Simulation summary

Lu2O7Pb4 [Iba2]
functional: DFT-r2SCAN
calculated Kane energy at the minimum direct band gap: 0.17 eV